First-principles data

Task: estimate the HSE06 result for one N atom replacing one O atom in a-InGaZnO₄ at a reduced density of 5.24 g/cm³ (O site originally coordinated by two Ga at 1.81 and 1.86 Å and one Zn at 2.00 Å) (remark: a learned potential made the glass; not checked against measurements, and a related check on crystals missed; a single hole may be bound too weakly; one site in one model).
Answer: transition level below conduction band (0/-1) 0.16 eV and transition level above valence band (0/-1) 2.43 eV